First-principles data

| Compound | Case | Functional | Remark | Quadrupole coupling C_Q of ²H [MHz] | Field-gradient asymmetry η |
|---|---|---|---|---|---|
| amorphous InGaZnO4 | H atom (neighbours Ga at 1.70 Å (which has 5 O), Zn at 1.79 Å (3 O); nearest O at 2.60 and 2.60 Å) at interstitial H (charge -1; as H on metal; nearest metals Ga at 1.7 Å, Zn at 1.8 Å, Ga at 2.9 Å, Zn at 2.9 Å and Ga at 3.2 Å) | DFT (r2SCAN) | such values missed their lab check, which had only other elements; a learned potential made the glass; usually not the lowest form at this charge | 0.061 | 0.23 |